{"compound": "La4Mn3NiO12", "space_group": "R-3", "method": "r2SCAN+U", "net magnetic moment μ [μB/atom]": 0.7}
{"compound": "Be2Si", "space_group": "Fm-3m", "method": "r2SCAN", "formation energy from the elements [eV/atom]": 0.3}